- zinc-blende InAs (F-43m), Sn on In's site, charge +1: DFT-PBEsol (remark: the host's gap nearly or wholly closes in this functional) stretching force constant between tin and each of its 4 nearest arsenic atoms 5.3 eV/Å²